Simulation summary

When the (001) surface of Co3Ni (space group Pmmn) (12.8 Å film) is calculated with HSE06 (remark: doubtful: the run may have ended in a false, metastable or unconverged electronic or spin state), the near-Fermi-level density of states (DOS, window half-width ≈ 0.2 eV) is 0.230 states/eV per atom, the spin polarisation near the Fermi level is -0.88 % and the highest spin moment of any atom is 2.129 μB.
When SnFe₅(101̄0) (space group P3̄m1) (d_slab = 14.2 Å) is calculated with r2SCAN, the near-Fermi-level density of states (DOS, window half-width ≈ 0.2 eV) is 0.554 states/eV per atom, the spin polarisation near the Fermi level is -40.49 % and the highest spin moment of any atom is 2.921 μB.